Computed values

## InY in #166
GGA-PBEsol results
average DOS within approximately ±0.4 eV of the Fermi level: 0.576 states/eV per atom
GH: 24.58 GPa
Hill-averaged Young's modulus: 65.37 GPa
ω_max(Γ) of the simulation cell: 168.5 1/cm
Poisson's ratio νH in the Hill approximation: 0.330
aggregate compressional wave velocity VP: 3.815 km/s

## Ti2AgCu in P4mm
r²SCAN results
average DOS within approximately ±0.4 eV of the Fermi level: 0.564 states/eV per atom

## MoNb₇W₄ in #139, on the lattice of Ta4Nb7Mo
GGA-PBEsol results
average DOS within approximately ±0.4 eV of the Fermi level: 0.874 states/eV per atom

## o-MAX AlC₂Mo₂Ti
r2SCAN-L results
average DOS within approximately ±0.4 eV of the Fermi level: 0.455 states/eV per atom

## Nb₄Pt in #69
HSE results
average DOS within approximately ±0.4 eV of the Fermi level: 0.843 states/eV per atom

## La₂Ru₃Si₆Y in #12
r²SCAN results
average DOS within approximately ±0.4 eV of the Fermi level: 0.567 states/eV per atom
ω_max(Γ) of the simulation cell: 368.8 1/cm

## MgMo₂S₄ in #227
LDA results
average DOS within approximately ±0.4 eV of the Fermi level: 1.039 states/eV per atom

## Ba₅Ca in #123
WC results
average DOS within approximately ±0.4 eV of the Fermi level: 1.544 states/eV per atom

## La₆OSTe₄ in #12
r2SCAN+D4 results
average DOS within approximately ±0.4 eV of the Fermi level: 0.566 states/eV per atom

## HfN₃VZr in #187
GGA-PBEsol results
average DOS within approximately ±0.4 eV of the Fermi level: 0.518 states/eV per atom
GH: 137.1 GPa
Hill-averaged Young's modulus: 353.5 GPa
c11: 487.1 GPa
c12: 156.8 GPa
c13: 170.8 GPa

## AgIn₄LaMg in #123
PBEsol+D3(BJ) results
average DOS within approximately ±0.4 eV of the Fermi level: 0.386 states/eV per atom
energy relative to the composition-weighted average of LaAgIn₅ and LaAgMg₅ in their P4/mmm forms: -47.06 meV atom⁻¹

## Co₂Ge₂La in #139
MS-PBEl results
average DOS within approximately ±0.4 eV of the Fermi level: 0.690 states/eV per atom

## Y3PSe2 in C2/m
N12 results
average DOS within approximately ±0.4 eV of the Fermi level: 0.399 states/eV per atom

## C5Ge4Si3 in P3m1
rev-vdW-DF2 results
average DOS within approximately ±0.4 eV of the Fermi level: 0.157 states/eV per atom

## AuNi2Si in I4/mcm
r2SCAN-L results
average DOS within approximately ±0.4 eV of the Fermi level: 0.523 states/eV per atom

## CSi₂ in #10
r²SCAN results
average DOS within approximately ±0.4 eV of the Fermi level: 0.150 states/eV per atom

## Co₉Ta₂Ti in #164, +3% biaxial strain in the (0001) plane
r2SCAN+SOC results
average DOS within approximately ±0.4 eV of the Fermi level: 0.986 states/eV per atom
E_strained − E_unstrained: 33.28 meV atom⁻¹
mean in-plane stress (negative in compression): 14.71 GPa

## Ni6In5Sn in R32, +0.75% shear strain between [0001] and [1-100]
LDA results
average DOS within approximately ±0.4 eV of the Fermi level: 0.552 states/eV per atom

## Sn5PbTe6 in P-31m
HSE results
average DOS within approximately ±0.4 eV of the Fermi level: 0.138 states/eV per atom
GH: 21.00 GPa
Hill-averaged Young's modulus: 53.73 GPa
ω_max(Γ) of the simulation cell: 131.3 1/cm
energy relative to the composition-weighted average of PbTe and SnTe in their P63/mmc forms: 1.809 meV atom⁻¹
Poisson's ratio νH in the Hill approximation: 0.280

## C₂FeMnY₄Zn₂ in #139
LDA results
average DOS within approximately ±0.4 eV of the Fermi level: 0.646 states/eV per atom
largest atomic spin magnetic moment: 0.000 μB

## CMgSc₂Sn in #123
r²SCAN results
average DOS within approximately ±0.4 eV of the Fermi level: 0.151 states/eV per atom

## AgCuTi in #194
LDA (VWN) results
average DOS within approximately ±0.4 eV of the Fermi level: 0.766 states/eV per atom

## Au₂BaGaGe in #22
HSE12s results
average DOS within approximately ±0.4 eV of the Fermi level: 0.405 states/eV per atom

## Cu₂PtRhTe₈ in #12
GGA-PBEsol results
average DOS within approximately ±0.4 eV of the Fermi level: 0.470 states/eV per atom
GH: 27.80 GPa
Hill-averaged Young's modulus: 70.59 GPa
ω_max(Γ) of the simulation cell: 207.8 1/cm
energy relative to the composition-weighted average of PtCuTe₄ and RhCuTe₄ in their P2/m forms: 1.420 meV atom⁻¹
Poisson's ratio νH in the Hill approximation: 0.270

## GaSb₃SnZn in #44
v2-sregTM results
remark: doubtful
average DOS within approximately ±0.4 eV of the Fermi level: 0.081 states/eV per atom

## AuCuZn₂ in #59
r2SCAN+SOC results
average DOS within approximately ±0.4 eV of the Fermi level: 0.259 states/eV per atom

## NiRu₂Sc₃ in #123
LDA results
average DOS within approximately ±0.4 eV of the Fermi level: 0.567 states/eV per atom

## S₆Sn₃Te₂W in #156
r²SCAN results
average DOS within approximately ±0.4 eV of the Fermi level: 0.198 states/eV per atom

## AuMg₂PtSb₂ in #115
GGA-PBEsol results
average DOS within approximately ±0.4 eV of the Fermi level: 0.229 states/eV per atom
GH: 41.36 GPa
Hill-averaged Young's modulus: 107.9 GPa
ω_max(Γ) of the simulation cell: 250.1 1/cm
energy relative to the composition-weighted average of MgPtSb and MgAuSb in their F4̄3m forms: -30.14 meV atom⁻¹
Poisson's ratio νH in the Hill approximation: 0.305

## W5TiN6 in P3m1
AM05 results
average DOS within approximately ±0.4 eV of the Fermi level: 0.581 states/eV per atom

## ordered Ta₀.₅Nb₀.₅N in #69
AM05 results
average DOS within approximately ±0.4 eV of the Fermi level: 0.675 states/eV per atom

## AuGe₂Ni₂Rh in #99
r²SCAN results
average DOS within approximately ±0.4 eV of the Fermi level: 0.234 states/eV per atom
ω_max(Γ) of the simulation cell: 301.6 1/cm